First-principles data

crystal; symmetry; experiment; functional; remark; result
LaZn₂Ge₂; C2/m; -; rVV10; doubtful: it includes the strain energy of another functional's geometry; formation energy -0.41 eV/atom
ordered Sn₀.₅Ge₀.₅; P3m1; -; GFN1-xTB (tight binding); -; volume 28.3 Å³/atom
ordered Ta₀.₅Nb₀.₅SiC₂; P3m1; -; GGA-PBEsol; -; bulk modulus 210 GPa
Nb₅W₂; R3̄m; -; TM; -; density of states within about 0.2 eV of the Fermi level 1.006 states/eV per atom
MoRhCu2; P4/mmm; -; HSE06; doubtful: it relaxed to a cell whose proportions differ from the given one's by over 8%; lowest optical phonon at the zone centre (negative if imaginary) 112.3 cm⁻¹
α-ditungsten carbide; P3̄m1; formation enthalpy = -26.4 kJ/mol, or -0.0912 eV/atom (298 K); MACE-MPA-0 (machine-learned potential); -; formation energy 0.01 eV/atom
VSbO₅; C2/c; -; r²SCAN; -; electron effective mass 1.33 m_e
W₂GaC; R3m; -; GGA-PBEsol; without LO-TO splitting; highest zone-center phonon 690 cm-1